DFT results

compound & symmetry & theory & result \\
\hline
CaU(PO4)2 & Pnma & r²SCAN+U & mean Bader charge (Ca) 1.67 e; mean Bader charge (U) 2.80 e; mean Bader charge (P) 3.88 e; mean Bader charge (O) -1.53 e \\
YAgGa5 & P4/mmm & r2SCAN & mean Bader charge (Y) 1.53 e; mean Bader charge (Ag) -0.58 e; mean Bader charge (Ga) -0.19 e \\
LaIrAs & I4$_1$md, No. 109 & r2SCAN & mean Bader charge (La) 1.65 e; mean Bader charge (Ir) -1.06 e; mean Bader charge (As) -0.59 e \\
Sc$_3$SiTe$_2$ & C2/m, No. 12 & r2SCAN & mean Bader charge (Sc) 1.58 e; mean Bader charge (Si) -2.05 e; mean Bader charge (Te) -1.34 e \\
AgZnIn$_4$ & P4/mmm, No. 123 & r2SCAN & mean Bader charge (Ag) -0.57 e; mean Bader charge (Zn) -0.27 e; mean Bader charge (In) 0.21 e \\
NaAgZrCl6 & P-31c & r²SCAN+rVV10 & mean Bader charge (Na) 0.89 e; mean Bader charge (Ag) 0.64 e; mean Bader charge (Zr) 2.47 e; mean Bader charge (Cl) -0.67 e \\
C$_{20}$H$_{38}$N$_2$O$_8$ & P$\bar{1}$, No. 2 & r²SCAN+rVV10 & mean Bader charge (C) 0.51 e; mean Bader charge (H) 0.04 e; mean Bader charge (O) -1.16 e; mean Bader charge (N) -1.27 e \\
Y$_2$PtCu$_3$Ge$_4$ & P$\bar{4}$m2, No. 115 & r2SCAN & mean Bader charge (Y) 1.75 e; mean Bader charge (Pt) -1.19 e; mean Bader charge (Cu) -0.30 e; mean Bader charge (Ge) -0.35 e \\
Sr$_2$Mg$_2$Zn & C2/c, No. 15 & r2SCAN & mean Bader charge (Sr) 1.19 e; mean Bader charge (Mg) 0.04 e; mean Bader charge (Zn) -2.44 e \\
Hf$_4$Zr$_3$In & Immm, No. 71 & r2SCAN & mean Bader charge (Hf) 0.00 e; mean Bader charge (Zr) 0.48 e; mean Bader charge (In) -1.43 e \\
Sr$_2$Pt$_6$SiB & R$\bar{3}$m, No. 166 & r2SCAN & mean Bader charge (Sr) 1.43 e; mean Bader charge (Pt) -0.68 e; mean Bader charge (Si) 1.02 e; mean Bader charge (B) 0.21 e \\
Sr$_5$FeTi$_4$O$_{15}$ & C2/m, No. 12 & r²SCAN+U & mean Bader charge (Sr) 1.63 e; mean Bader charge (Fe) 1.99 e; mean Bader charge (Ti) 2.37 e; mean Bader charge (O) -1.31 e \\
Ti$_4$Cr$_2$Si$_5$ & Ibam, No. 72 & r2SCAN & mean Bader charge (Ti) 1.23 e; mean Bader charge (Cr) 0.41 e; mean Bader charge (Si) -1.15 e \\
La$_6$Ir$_4$Ag & Cmcm, No. 63 & r2SCAN & mean Bader charge (La) 1.35 e; mean Bader charge (Ir) -1.73 e; mean Bader charge (Ag) -1.23 e \\
C$_8$H$_3$BrS$_3$ & P2$_1$/c, No. 14 & r²SCAN+rVV10 & mean Bader charge (C) -0.15 e; mean Bader charge (H) 0.12 e; mean Bader charge (S) 0.29 e; mean Bader charge (Br) -0.07 e \\
Ca$_2$ZnIn$_8$ & P4/mmm, No. 123 & r2SCAN & mean Bader charge (Ca) 1.30 e; mean Bader charge (Zn) -0.19 e; mean Bader charge (In) -0.30 e \\
LaScAgZn & F$\bar{4}$3m, No. 216 & r2SCAN & mean Bader charge (La) 1.27 e; mean Bader charge (Sc) 1.40 e; mean Bader charge (Ag) -1.44 e; mean Bader charge (Zn) -1.24 e \\
CsLiCeO$_3$ & Cmcm, No. 63 & r2SCAN & mean Bader charge (Cs) 0.83 e; mean Bader charge (Li) 0.88 e; mean Bader charge (Ce) 2.28 e; mean Bader charge (O) -1.33 e \\
Sc4NiPd2Ag & R-3m & r2SCAN & mean Bader charge (Sc) 1.56 e; mean Bader charge (Ni) -1.48 e; mean Bader charge (Pd) -1.76 e; mean Bader charge (Ag) -1.23 e \\
LaNiGe$_3$ & I4mm, No. 107 & r2SCAN & mean Bader charge (La) 1.54 e; mean Bader charge (Ni) -0.43 e; mean Bader charge (Ge) -0.37 e \\
YRhAu$_2$ & I4/mmm, No. 139 & r2SCAN & mean Bader charge (Y) 1.74 e; mean Bader charge (Rh) -0.60 e; mean Bader charge (Au) -0.57 e \\
LaMg$_2$Au$_2$Zn$_2$ & R$\bar{3}$m, No. 166 & r2SCAN & mean Bader charge (La) 1.56 e; mean Bader charge (Mg) 1.51 e; mean Bader charge (Au) -2.12 e; mean Bader charge (Zn) -0.17 e \\
LaAg$_5$Cl$_8$ & I$\bar{4}$, No. 82 & r2SCAN & mean Bader charge (Ag) 0.63 e; mean Bader charge (La) 2.12 e; mean Bader charge (Cl) -0.66 e \\
ErNb$_6$Sn$_5$ & R$\bar{3}$m, No. 166 & r2SCAN & mean Bader charge (Er) 1.53 e; mean Bader charge (Nb) 0.46 e; mean Bader charge (Sn) -0.86 e \\